Computed values

crystal & symmetry & system & method & remark & result \\
\hline
monoclinic HfO2 & P21/c & interstitial H next to interstitial N, net spin 0 μB at charge +2 and 1 μB at charge +1, in a metastable form at charge +2 & r2SCAN meta-GGA & a lower electronic state was found; one charge is never the lowest (negative U); one vibration describes it poorly; such values missed their lab check & dimensionless Huang–Rhys coupling constant S for the defect relaxing in charge state +2 from its charge +1 geometry 27; accepting-mode phonon energy ħΩ for charge state +2, along the +2/+1 configuration coordinate 54 meV; accepting-mode phonon energy ħΩ for charge state +1, along the +2/+1 configuration coordinate 31 meV \\
quartz (SiO$_{2}$) & No. 154 & P-for-Si substitution, N↑ − N↓ equivalent to 1 μB at q = 0 and 0 μB at q = -1, higher-lying local minimum at q = 0 & DD-r2SCAN & one charge is never the lowest (negative U); one vibration describes it poorly; such values missed their lab check & dimensionless Huang–Rhys coupling constant S for the defect relaxing in charge state 0 from its charge -1 geometry 76; accepting-mode phonon energy ħΩ for charge state 0, along the 0/-1 configuration coordinate 49 meV; dimensionless Huang–Rhys coupling constant S for the defect relaxing in charge state -1 from its charge 0 geometry 47; accepting-mode phonon energy ħΩ for charge state -1, along the 0/-1 configuration coordinate 51 meV; PL FWHM (0 K, electron capture, initial charge 0) 0.54 eV; emission linewidth at 0 K for hole capture by the -1 charge state 0.53 eV \\